We ran GGA-PBE on KO₄I [I4₁/a] and found that its lattice constant a is 5.864 Å, its c-axis lattice parameter is 12.97 Å, its crystal density is 3.425 g cm⁻³, its mean nearest-neighbour distance is 1.978 Å and its shortest interatomic contact is 1.799 Å. As measured, it has a = 5.75, c = 12.63 Å (tetragonal) and a density of 3.618 g/cm³ (tetragonal, H0_4). We ran GGA-PBEsol on Mo₃Ru₆Co intermetallic [P3m1] and found that its lattice constant a is 2.709 Å and its c-axis lattice parameter is 21.56 Å. When an isolated sheet of InNbP₂Br₂ is calculated with GGA-PBE, the lattice constant a is 3.723 Å, the b-axis lattice constant is 6.894 Å, the mean nearest-neighbour distance is 2.545 Å, the height difference Δz between the highest and lowest atoms is 3.164 Å and the average bond length from Nb to its 3 closest atoms is 2.402 Å. When a (112̄0) slab of AlCu intermetallic (about 10 Å thick) is calculated with GGA-PBEsol, the lattice constant a is 4.039 Å, the b-axis lattice constant is 4.768 Å, the mean nearest-neighbour distance is 2.481 Å and the height difference Δz between the highest and lowest atoms is 8.347 Å.